Computed values

DFT-PBEsol run on Sn4S4SeTe3 (space group Cm), neutral V_Te (site 2 of 3), 24 atoms/cell finished: mean outward shift of the defect site's first shell of neighbours = 0.088 Å, largest shift of a host atom = 0.418 Å
DFT-PBE run on MgCdZnO3 (space group P-3m1), neutral V_Mg, 48 atoms/cell finished: mean outward shift of the defect site's first shell of neighbours = 0.147 Å, largest shift of a host atom = 0.172 Å
DFT-PBEsol run on GeSb2Se4 (space group R-3m), neutral Ge-on-Se antisite (next to 3 Ge and 3 Se), 28-atom cell finished: mean outward shift of the defect site's first shell of neighbours = -0.113 Å, largest shift of a host atom = 0.315 Å
DFT-PBEsol run on MnSe (space group P-3m1), neutral Se vacancy, 36-atom cell finished: mean outward shift of the defect site's first shell of neighbours = -0.362 Å, largest shift of a host atom = 1.314 Å
DFT-PBE run on In2AlN3 (space group P3m1), neutral V_In (site 2 of 4), 36 atoms/cell finished: mean outward shift of the defect site's first shell of neighbours = 0.154 Å, largest shift of a host atom = 0.250 Å
DFT-PBE run on InGa4AlN6 (space group P3m1), neutral V_Ga (site 2 of 4), 36 atoms/cell finished: mean outward shift of the defect site's first shell of neighbours = 0.252 Å, largest shift of a host atom = 0.264 Å
DFT-PBEsol run on CdZn3S2Se2 (space group Cm), neutral V_S (next to 3 Cd and 1 Zn), biaxially strained by +2.4% in the (11-20) plane (ordered-cell indices), supercell of 32 atoms finished: mean outward shift of the defect site's first shell of neighbours = -0.209 Å, largest shift of a host atom = 0.493 Å
PBE+D3(BJ) run on VTaSe4 (space group P-6m2), neutral Vac_V, 24 atoms/cell finished: mean outward shift of the defect site's first shell of neighbours = -0.005 Å, largest shift of a host atom = 0.076 Å
DFT-PBEsol run on NbFeSb half-Heusler, neutral Nb_Sb, 24 atoms/cell finished: mean outward shift of the defect site's first shell of neighbours = -0.095 Å, largest shift of a host atom = 0.095 Å
rev-vdW-DF2 run on 2H-MoSe2, neutral V_Se, 24 atoms/cell finished: mean outward shift of the defect site's first shell of neighbours = -0.046 Å, largest shift of a host atom = 0.054 Å
DFT-PBEsol run on MgZn3O4 (space group Pm), neutral V_O (site 1 of 4), 32 atoms/cell finished: mean outward shift of the defect site's first shell of neighbours = -0.142 Å, largest shift of a host atom = 0.254 Å
DFT-PBE run on ZrTa2Si6 (space group C222), neutral V_Ta, 36 atoms/cell finished: mean outward shift of the defect site's first shell of neighbours = -0.051 Å, largest shift of a host atom = 0.140 Å
r2SCAN+rVV10 run on GeBi2Te4 (space group R3m), neutral Ge_Bi (site 2 of 2), 28 atoms/cell finished: mean outward shift of the defect site's first shell of neighbours = -0.096 Å, largest shift of a host atom = 0.258 Å
DFT-PBE run on K2CuAs (space group Cmcm), neutral As vacancy, 32-atom cell finished: mean outward shift of the defect site's first shell of neighbours = -0.046 Å, largest shift of a host atom = 0.322 Å
DFT-PBE run on LiPt6Pd (space group P4/mmm), neutral Pt vacancy (next to 4 Pd and 8 Pt), 32-atom cell finished: mean outward shift of the defect site's first shell of neighbours = -0.048 Å, largest shift of a host atom = 0.102 Å
DFT-PBEsol run on Co2GeSi (space group P2_1), neutral V_Co (next to 6 Co, 3 Ge and 4 Si), 32 atoms/cell finished: mean outward shift of the defect site's first shell of neighbours = -0.040 Å, largest shift of a host atom = 0.113 Å
DFT-PBE run on Mg2AgCuSb2 (space group R3m), neutral Sb_Ag, 24 atoms/cell finished: mean outward shift of the defect site's first shell of neighbours = 0.162 Å, largest shift of a host atom = 0.419 Å
DFT-PBEsol run on CuCrO2 (space group C2/m), neutral Cu vacancy, 32-atom cell finished: mean outward shift of the defect site's first shell of neighbours = 0.059 Å, largest shift of a host atom = 0.099 Å
DFT-PBEsol run on ZrTi3O8 (space group Cmmm), neutral Zr_Ti (site 2 of 2), 24 atoms/cell finished: mean outward shift of the defect site's first shell of neighbours = 0.095 Å, largest shift of a host atom = 0.126 Å
DFT-PBEsol run on In2Ga2PAs3 (space group R3m), neutral As vacancy (next to 4 Ga), 32-atom cell finished: mean outward shift of the defect site's first shell of neighbours = -0.167 Å, largest shift of a host atom = 0.629 Å
DFT-PBE run on rutile HfO2 (space group P42/mnm), neutral O vacancy, 24-atom cell finished: mean outward shift of the defect site's first shell of neighbours = -0.017 Å, largest shift of a host atom = 0.058 Å
rVV10 run on orthorhombic PdSe2 (space group Pbca), neutral Se-on-Pd antisite, 24-atom cell finished: mean outward shift of the defect site's first shell of neighbours = 0.149 Å, largest shift of a host atom = 0.155 Å
DFT-PBE run on Sc5InN6 (space group P2/m), neutral V_N (site 4 of 4), 24 atoms/cell finished: mean outward shift of the defect site's first shell of neighbours = 0.070 Å, largest shift of a host atom = 0.078 Å
DFT-r2SCAN run on PbGeSi4 (space group P3m1), neutral V_Si (site 2 of 4), 24 atoms/cell finished: mean outward shift of the defect site's first shell of neighbours = -0.591 Å, largest shift of a host atom = 2.178 Å
DFT-PBE run on SiO2 (space group P1), neutral V_O (site 5 of 8), 24 atoms/cell finished: mean outward shift of the defect site's first shell of neighbours = -0.275 Å, largest shift of a host atom = 0.298 Å
DFT-PBEsol run on IrCoAl2 (space group P4/mmm), neutral Ir_Co, 32 atoms/cell finished: mean outward shift of the defect site's first shell of neighbours = 0.047 Å, largest shift of a host atom = 0.047 Å
DFT-PBEsol run on AlSnN2H (space group P-6m2), neutral Al_Sn, 30 atoms/cell finished: mean outward shift of the defect site's first shell of neighbours = -0.101 Å, largest shift of a host atom = 0.106 Å
DFT-r2SCAN run on NbWAl6 (space group Cmmm), neutral Al_Nb, 32 atoms/cell finished: mean outward shift of the defect site's first shell of neighbours = -0.025 Å, largest shift of a host atom = 0.061 Å
DFT-PBE run on BaZrO3 (space group I4/mcm), neutral V_Zr, 30 atoms/cell finished: mean outward shift of the defect site's first shell of neighbours = 0.095 Å, largest shift of a host atom = 0.167 Å
DFT-PBE run on Pt (space group Fm-3m), neutral Pt vacancy, 27-atom cell finished: mean outward shift of the defect site's first shell of neighbours = -0.063 Å, largest shift of a host atom = 0.063 Å
DFT-PBE run on BeZn2S2Te (space group Imm2), neutral Te-on-S antisite (next to 4 Zn), 30-atom cell finished: mean outward shift of the defect site's first shell of neighbours = 0.222 Å, largest shift of a host atom = 0.259 Å
DFT-PBEsol run on Mo3TlTe3 (space group P6_3/m), neutral Te_Mo, 28 atoms/cell finished: mean outward shift of the defect site's first shell of neighbours = 0.151 Å, largest shift of a host atom = 0.486 Å